Compound	Symmetry	System	Functional	Remark	Ionization potential [eV]
In4PAsSb2	P3m1	(11-20) surface, 11.0 Å film	optB88-vdW	-	4.95
TlCdF₂Br	P4mm	sheet, 1L nanosheet	r²SCAN+rVV10	doubtful	2.91
Ba₄N₂HBr	R-3m	(11-20) surface, film thickness 6.0 Å	r2SCAN	-	2.35
MgYAlGe₂	P3m1	(11-20) surface, film thickness 8.5 Å	PBEsol	-	3.77
ZnPbF₆	R-3	(10-10) surface, film thickness 4.6 Å	r2SCAN	-	8.82
BeCN₂	-	(100) film, ~9 Å thick, indexed on the ordered crystal's axes	LDA	-	6.34
Mo4S5Se2Te	-	sheet	HSE06	doubtful	5.72
Hf₄TiSSe₉	Cm	sheet, 1L nanosheet	LDA	-	5.68
AgInSTe	Cc	(010) surface, 4.3 Å film	r2SCAN	-	5.87
RbScS₂	R-3m	(11-20) surface, film thickness 11.4 Å	TASK	-	4.36
RbKSe₅	Cm	(010) surface, film thickness 16.8 Å	r²SCAN+D3(BJ)	-	4.55
MgZn₃O₄	P2₁/m	(010) surface, film thickness 4.5 Å	HSE06	-	5.26